First-principles data

Formula	Space group	Method	Calculated smallest direct gap [eV]
ordered In$_{0.5}$Al$_{1.5}$O$_3$	R3	GGA-PBEsol	3.765